Computed values

AgSr4 [No. 43], (0 1 0) surface, 11.3 Å thick layer by DFT-PBEsol → mean distance to the nearest neighbour 3.168 Å, distance between the film's outermost nuclei 9.438 Å, shortest distance between two atoms 3.065 Å
Sn6CuAu2Ni3 [No. 164], neutral vacant Au site (Va_Au), 36 atoms per supercell, pure elements as reference by r²SCAN+rVV10 → formation energy 1.2 eV
Bi3Sb9Se10Cl2Te6 [P1], close pair by r²SCAN+D3(BJ)-ATM (remark: doubtful: the reference from which the result counts may be unsound) → interaction energy of the pair (negative for attraction) -0.157 eV
Al4As3P [Pm-3m] by GFN1-xTB (tight binding) → bulk modulus 91 GPa